{"compound": "Bi6Cr2O15(1 1 0) surface", "space_group": "Ccc2", "system": "outermost layer O, subsurface Cr, O, O, O, Bi, O and Bi", "method": "r²SCAN", "E_surf [J/m2]": 0.31}
{"compound": "La4Al2O9", "space_group": "P2_1/c", "system": "lanthanum-on-aluminum antisite, site 4e at 0.15 0.19 0.62", "method": "r2SCAN with HSE06 band edges", "FWHM at room temperature of the luminescence from electron capture by a centre of charge +1 [eV]": 0.74}
{"compound": "Nb6SbTe", "space_group": "Pm-3", "system": "(111) surface, ending in half a plane of Sb over 3 Nb", "method": "r²SCAN", "Δz of surface Sb (positive away from the slab center) [angstrom]": -0.05}
{"compound": "InGaZnO4", "space_group": "P2/m", "system": "Si on Ga's site next to a vacancy of In, an ordered alloy", "method": "HSE06", "remark": "Si_Ga–v_In can rearrange into a lower defect", "binding energy of the complex for Si_{Ga}[+] + V_{In}[2-] ⇌ (Si_{Ga}-V_{In})[-] (> 0 is attractive) [eV]": 0.80, "binding energy of the complex for Si_{Ga}[+] + V_{In}[3-] ⇌ (Si_{Ga}-V_{In})[2-] (> 0 is attractive) [eV]": 1.03}
{"compound": "rock salt magnesium monoxide", "system": "fluorine-for-oxygen substitution, in the growth that favours it most", "method": "r2SCAN with HSE06 band edges", "remark": "further charges may be stable", "E_f(q = +1, E_F = E_VBM) [eV]": -3.77}
{"compound": "Cs3LiTi7O16", "space_group": "P1", "system": "titanium vacancy, site 1a at 0.2 0.1 0.62", "method": "HSE06", "(+/0) defect level above the top of the valence band [eV]": 1.40, "(+/0) defect level below the bottom of the conduction band [eV]": 3.16, "(0/-) defect level above the top of the valence band [eV]": 1.45, "(0/-) defect level below the bottom of the conduction band [eV]": 3.10}
{"compound": "LaTi2Al20", "space_group": "Fd-3m", "system": "neutral aluminum vacancy, site 16c at 0 0 0, Al-rich", "method": "r²SCAN", "formation enthalpy [eV]": 0.69}
{"compound": "AgGaP2Se6", "space_group": "P-31c", "system": "interstitial H, in the growth that favours it most", "method": "r2SCAN+rVV10 with HSE06 band edges", "energy of defect formation with the Fermi level at the gap centre [eV]": 1.35}